r²SCAN predicts that Cd incorporated on the In sublattice (CdIn) in bixbyite In2O3 in Ia-3, #206 (In(C2) site, q = -1) has a Cd displacement from the ideal lattice site of 0.02 Å.
rev-vdW-DF2 gives an ordered monolayer of the amine C8H19N (R-NH2 → RNH2*, R = octyl) on bare RuAl(110) (remark: not checked against measurements; r2SCAN+rVV10's magnetism here may be an artefact; a small difference, which magnifies errors) a reaction energy ΔEr per molecule inserted into the monolayer (from 3.19 to 3.99 molecules/nm², negative if downhill) of -1.3 eV and a reaction energy ΔEr per molecule inserted into the monolayer (from 3.99 to 5.32 molecules/nm², negative if downhill) of -1.1 eV.
r²SCAN predicts that BaZrO3 in Pm-3m, #221 (cubic perovskite, uniaxial tensile stress along [111], all other stress components zero) (remark: past the first instability in r2SCAN) has a true axial stress σt under 22.5% tensile strain of 37.8 GPa, a true axial stress σt under 25% tensile strain of 40.6 GPa, a true axial stress σt under 27.5% tensile strain of 43.2 GPa, a true axial stress σt under 30% tensile strain of 45.5 GPa, a true axial stress σt under 32.5% tensile strain of 47.6 GPa and a true axial stress σt under 35% tensile strain of 49.4 GPa.
r2SCAN+rVV10 gives a surface Co atom (bonded to 9 Co, and to Cl of the adsorbate; 0.1 Å above the adsorbate-free surface's top heavy atom; one of 2 alike) beside the adsorbed product of the step BCl3 → BCl2* + Cl* on Co(0001) (clean surface) (1.19 nm⁻² coverage) (remark: the product may have lower forms) a shortest Co-Co bond distance of 2.42 Å, a largest bond length d(Co–Co) of 2.53 Å and an interatomic distance of the Co-Cl bond (substrate to adsorbate) of 2.32 Å.